First-principles data

| crystal | symmetry | case | method | result |
|---|---|---|---|---|
| C54 titanium disilicide(100) surface | - | 4.8 Å film | DFT (PBE) | mean nearest-neighbor separation 2.455 angstrom; film thickness (nucleus to nucleus) 3.466 angstrom; minimum interatomic distance 2.430 angstrom |
| Ni3Al4(001) surface | C2/m, monoclinic | 9.0 Å film | DFT (PBEsol) | mean nearest-neighbor separation 2.375 angstrom; film thickness (nucleus to nucleus) 7.389 angstrom; minimum interatomic distance 2.340 angstrom |
| ScInO3(11-20) surface | R3c, rhombohedral | 5.4 Å film | DFT-LDA | mean nearest-neighbor separation 2.025 angstrom; film thickness (nucleus to nucleus) 4.518 angstrom; minimum interatomic distance 1.977 angstrom |
| NaNbSeS(11-20) surface | P-6m2, hexagonal | 5.1 Å film | DFT-LDA | mean nearest-neighbor separation 2.524 angstrom; film thickness (nucleus to nucleus) 3.962 angstrom; minimum interatomic distance 2.340 angstrom |
| CdZnSe2 | P3m1 | (11-20) surface, 4.1 Å film | DFT (r2SCAN) | mean nearest-neighbor separation 2.430 angstrom; film thickness (nucleus to nucleus) 2.705 angstrom; minimum interatomic distance 2.377 angstrom |
| ordered Ga0.5Al0.5As | - | (11-20)-oriented slab, about 10 Å thick ({110} on the underlying cubic axes), with Sb for the outermost As | DFT (PBE) | mean nearest-neighbor separation 2.492 angstrom; vertical distance between the top and bottom atoms 9.119 angstrom; first-neighbor distance from a substitutional site to the film's host atoms 2.601 angstrom |
| rucklidgeite (PbBi2Te4) | R-3m, rhombohedral | free-standing 2D crystal, 1 layer | rev-vdW-DF2 | mean nearest-neighbor separation 3.143 angstrom; vertical distance between the top and bottom atoms 11.41 angstrom; lattice parameter along the a axis 4.441 angstrom |
| HfWTe8(100) surface | P422, tetragonal | 13.2 Å film | DFT (PBE) | mean nearest-neighbor separation 2.865 angstrom; film thickness (nucleus to nucleus) 10.70 angstrom; minimum interatomic distance 2.830 angstrom |
| Ba2LaNbO6(010) surface | C2/m, monoclinic | 9.1 Å film | DFT (PBEsol) | mean nearest-neighbor separation 2.148 angstrom; film thickness (nucleus to nucleus) 8.504 angstrom; minimum interatomic distance 1.850 angstrom |
| ordered Mg0.2Zn0.8S(11-20) surface | R3m, rhombohedral | 7.8 Å film | DFT (PBE) | mean nearest-neighbor separation 2.307 angstrom; film thickness (nucleus to nucleus) 6.364 angstrom; minimum interatomic distance 2.267 angstrom |
| AuCuIn2(10-10) surface | P-3m1, trigonal | 10.9 Å film | DFT (PBEsol) | mean nearest-neighbor separation 2.627 angstrom; film thickness (nucleus to nucleus) 9.305 angstrom; minimum interatomic distance 2.561 angstrom |
| Pb3S2Se(110) surface | I4/mmm, tetragonal | 6.1 Å film | DFT (PBE) | mean nearest-neighbor separation 2.758 angstrom; film thickness (nucleus to nucleus) 2.990 angstrom; minimum interatomic distance 2.706 angstrom |
| MgSi(010) surface | P-1, triclinic | 11.5 Å film | DFT (PBEsol) | mean nearest-neighbor separation 2.566 angstrom; film thickness (nucleus to nucleus) 10.74 angstrom; minimum interatomic distance 2.396 angstrom |
| C11b tungsten disilicide(001) surface | - | 7.8 Å film | DFT (PBEsol) | mean nearest-neighbor separation 2.547 angstrom; film thickness (nucleus to nucleus) 6.357 angstrom; minimum interatomic distance 2.543 angstrom |
| NiSi2 (nickel disilicide) | - | (111)-oriented slab, about 12 Å thick, with V for the outermost Si | DFT (PBEsol) | mean nearest-neighbor separation 2.299 angstrom; vertical distance between the top and bottom atoms 10.84 angstrom; first-neighbor distance from a substitutional site to the film's host atoms 2.358 angstrom |
| NaAuSe | P63/mmc | (11-20) surface, 8.8 Å film | DFT (PBEsol) | mean nearest-neighbor separation 2.595 angstrom; film thickness (nucleus to nucleus) 7.237 angstrom; minimum interatomic distance 2.426 angstrom |